| Crystal | Space group | Method | Tc obtained by solving the anisotropic Eliashberg equations [K] | experiment |
|---|---|---|---|---|
| Ga2Li3 | R-3m | anisotropic Eliashberg theory in PBEsol | 0.0 | - |
| CLiSeY | C2/m | anisotropic Eliashberg theory in PBEsol | 6.6 | - |
| Ba2AgGa | Amm2 | anisotropic Eliashberg theory in PBEsol | 2.3 | - |
| AlHfTc2 | Fm-3m | anisotropic Eliashberg theory in PBEsol | 6.8 | - |
| Sr2GaSn | Amm2 | anisotropic Eliashberg theory in PBEsol | 0.0 | - |
| TlAs | R-3m | anisotropic Eliashberg theory in PBEsol | 3.5 | - |
| N4ScTi3 | I4/mmm | anisotropic Eliashberg theory in PBEsol | 5.0 | - |
| BaNa | Pm-3m | anisotropic Eliashberg theory in PBEsol | 0.0 | - |
| B2CaNRh2 | I4/mmm | anisotropic Eliashberg theory in PBEsol | 0.2 | - |
| AgCdSb | F-43m | anisotropic Eliashberg theory in PBEsol | 1.2 | - |
| KHg2 | Imma | anisotropic Eliashberg theory in PBEsol | 2.2 | superconducting temperature = 1.2 K |
| CaSiZn | P63/mmc | anisotropic Eliashberg theory in PBEsol | 0.0 | - |
| LiSe3Sn2 | Immm | anisotropic Eliashberg theory in PBEsol | 7.9 | - |
| Lu2S | P-3m1 | anisotropic Eliashberg theory in PBEsol | 0.1 | - |
| In2LiNb2Ti | P4mm | anisotropic Eliashberg theory in PBEsol | 3.1 | - |
| Li2Cu3Si | R-3m | anisotropic Eliashberg theory in PBEsol | 0.6 | - |